Simulation summary

a bilayer of PtSSe (S-Pt-Se from the bottom) on SnS2 in AbC AbC stacking, sites lettered from the bottom, anions in capitals, strained to a common lattice; optB86b-vdW (remark: not checked against measurements); electrostatic potential step (vacuum above minus below): 559.2 mV; interlayer shear mode of rigid layers: 22.9 cm-1; interlayer breathing mode of rigid layers: 28.7 cm-1